Computed values

Compound, Space group, Case, Functional, Remark, Result
Cu4Cd2TiSnSe4Te4, "Amm2, no. 38", -, DFT (PBEsol), -, mixing enthalpy with respect to Fmm2 Cu2CdSnSe2Te2 and Fmm2 Cu2CdTiSe2Te2 2.609 meV per atom
intermetallic TiMo5PtAl, "Pmm2, no. 25", "neutral Pt monovacancy, 32-atom supercell, referenced to the pure elements", DFT (PBEsol), -, energy of formation 4.28 eV
SbSeCl, "P63mc, no. 186", "As-for-Se substitution, 1-in-18 replacement", r2SCAN+D3(BJ), -, unit-cell edge length a 3.971 Å; length of lattice vector c 12.25 Å; average of the 3 shortest interatomic distances from the doping site 2.702 Å; change in cell volume per atom -0.680 %
hafnium niobium tantalum carbide (HfNbTa6C4), "Cm, no. 8", -, PET-OMAD-S (machine-learned potential), -, V/N 13.9 Å3/atom
intermetallic VAu3(0001) slab, "P63/mmc, no. 194", 6.9 Å thin film, MS-PBEl, not the ground state, net magnetization 0.81 Bohr magnetons per atom
zirconium molybdenum tungsten oxide (ZrMoWO8), "Cc, no. 9", -, B3PW91, -, optical transition energy (median) 8.902 eV
In3PSb2, P-3m1, "(11-20) surface, 6.0 Å film", DFT (PBEsol), -, mean NN distance 2.824 Å; slab thickness d between the centres of the outermost atoms 5.299 Å; separation of the closest pair of atoms 2.596 Å
Ta2Nb4CN5(100) slab, "C2/m, no. 12", 5.6 Å thin film, MS-B86bl, -, D(E) averaged from about 0.2 eV below to about 0.2 eV above E_F 0.452 states/eV per atom
IrIBr2, "C2, no. 5", -, rVV10, -, enthalpy of formation -0.54 eV atom⁻¹
calcium magnesium oxide (Ca2MgO3), "P-3m1, no. 164", "(11-20) slab, 6.5 Å thin film", hybrid DFT (HSE06), -, calculated bandgap 3.56 eV
Mg3Ga2GeO8, "Cm, no. 8", -, DFT (r2SCAN), -, unit-cell edge length a 16.86 Å; lattice parameter b 3.172 Å; length of lattice vector c 5.607 Å
Mg3Y3Zn2Al, P-62m, -, DFT (LDA), -, calculated bandgap 0.00 eV